Compound  Space group  System  Method  Remark  Result
AgInS$_{0.75}$Te$_{1.25}$  I$\bar{4}$2d, No. 122  random-alloy phase  r²SCAN+rVV10  -  mean nearest-neighbour Ag–Te distance 2.79 Å; mean nearest-neighbour Ag–S distance 2.56 Å; mean nearest-neighbour In–Te distance 2.79 Å; mean nearest-neighbour In–S distance 2.51 Å
Mg2SnGeN4  Pmn21  Ge on Sn's site, in equilibrium with the phases into which the crystal would decompose  r²SCAN with HSE06 band edges  -  formation energy with the Fermi level at midgap 0.38 eV
6H-SrIrO3  C2/c  neutral O vacancy, site 8f at 0.23 0.26 0.26, O-rich  r2SCAN  -  formation energy before relaxation 3.57 eV; net moment change 0.3 μB
MnCoGe$_{0.75}$Si$_{0.25}$  Pnma, No. 62  random-alloy phase  r2SCAN  -  average magnitude of the local Mn spin moment (atomic spheres) 3.49 μB; average magnitude of the local Co spin moment (atomic spheres) 0.77 μB; average magnitude of the local Ge spin moment (atomic spheres) 0.09 μB; average magnitude of the local Si spin moment (atomic spheres) 0.11 μB
Zn0.125Mg0.875GeAs2  I-42d  random alloy  r2SCAN  -  average volume per atom 24.4 Å3/atom
VP$_4$  C2/c, No. 15  (001) surface, terminated by 2 P, with V beneath, from the bulk band edges  HSE06  -  E$_{vac}$ − E$_{CBM}$ 4.63 eV
α-quartz SiO$_2$  P3$_2$21, No. 154  complex of a germanium substitutional on silicon and a sulfur substitutional on oxygen  HSE06  -  pair binding energy for Fermi energy at mid-gap (positive = bound) 0.66 eV; pair binding energy for neutral defects (positive = bound) 0.66 eV
chalcopyrite-type ZnSiP$_2$  -  phosphorus antisite on the zinc site  DD-RSH-CAM  -  (0/-1) level relative to the valence band maximum 1.60 eV; (0/-1) level's depth below the conduction band minimum 0.43 eV
phenacite-type Ge$_3$N$_4$  -  aluminum substitutional on germanium  r²SCAN with HSE06 band edges  further charges may be stable  unpaired-spin count for q = 0 1; unpaired-spin count for q = -1 0.00
Ba$_2$YAlSe$_5$  P$\bar{1}$, No. 2  zirconium substitutional on yttrium, growth conditions most conducive to defect formation  r²SCAN+rVV10 with HSE06 band edges  further charges may be stable  formation energy with the Fermi level at midgap -0.30 eV
Sr$_3$AlP$_3$  Cmce, No. 64  strontium interstitial  r²SCAN+rVV10 with HSE06 band edges  further charges may be stable  (+2/+1) level relative to the valence band maximum 1.66 eV; (+2/+1) level's depth below the conduction band minimum 0.14 eV; (+1/0) level relative to the valence band maximum 1.76 eV; (+1/0) level's depth below the conduction band minimum 0.03 eV
luzonite-type InGa$_3$P$_4$  -  -  r2SCAN  -  E$_{form}$ -0.46 eV per atom